HSE06 run on AuMg3N (Pm-3m), neutral nitrogen vacancy (V(N)), 40-atom supercell, elemental reference states (remark: doubtful: it includes the strain energy of another functional's geometry) finished: formation energy E_f = 1.00 eV
PBEsol run on strontium tellurate(001) slab (C2/c), film thickness 6.2 Å finished: EA = 4.87 eV
PBEsol run on Cs2KMoBr3Cl3 (Fmm2) (remark: doubtful) finished: electron band mass = 1.62 m₀
HSE06 run on Al4MgSr(10-10) slab (P6/mmm), film thickness 16.1 Å (remark: doubtful: it includes the strain energy of another functional's geometry) finished: surface energy γ = 1.08 J/m2
r2SCAN run on CuRhTi (I4mm) finished: DOS within ~0.2 eV of EF = 0.395 states/eV per atom, average Fermi velocity = 3.165 10⁵ m/s
PBEsol run on Sn2Pb2TeS3 (P4/mmm) finished: heat of formation = -0.37 eV per atom
HSE06 run on Al3CuCo(11-20) slab (R3m), film thickness 8.2 Å (remark: doubtful: it includes the strain energy of another functional's geometry) finished: surface energy γ = 1.20 J/m2
SCAN+rVV10 run on MnLi2TeO6 (R3) finished: max. atomic spin moment ms = 2.697 Bohr magnetons
PBEsol run on CoCuK2H6, (11-20) slab, film thickness ~11 Å, plane indexed on the ordered lattice, F replacing the outermost H atoms finished: height difference Δz between the highest and lowest atoms = 10.69 Å, nearest-neighbor distance between a substituted site and the rest of the film = 1.929 Å
PBEsol run on CuAg4S2(0001) slab (R-3m), film thickness 21.3 Å finished: DOS within ~0.2 eV of EF = 0.347 states/eV per atom
SevenNet-l3i5 (machine-learned potential) run on Al2ZnSc3(101) slab (P4/mmm), film thickness 12.5 Å finished: surface energy γ = 1.29 J/m2
PBEsol run on YMg4Ca5(110) slab (P4/mmm), film thickness 5.5 Å finished: surface energy γ = 0.56 J/m2
r2SCAN+D3(BJ)-ATM run on MgLa2GeO6 (R-3), Hf substituting for La, 1 in 8 finished: energy of substitution = 4.33 eV
r2SCAN run on Sc3Si2 (P4/mbm), neutral silicon vacancy (V(Si)), periodic cell with 30 atoms finished: DOS within ~0.4 eV of EF = 0.846 states/eV per atom
HSE06 run on SnCd2Pb2Se5(11-20) slab (R-3m), film thickness 4.2 Å finished: E_vac − E_VBM = 5.39 eV
PBEsol+DMFT run on GaNiV4(010) slab (Cmmm), film thickness 12.4 Å finished: largest local d moment surviving at long times in the paramagnet = 0.671 Bohr magnetons, max. d-shell μ_inst = 2.099 Bohr magnetons, ratio of the quasiparticle effective mass to the band mass = 1.522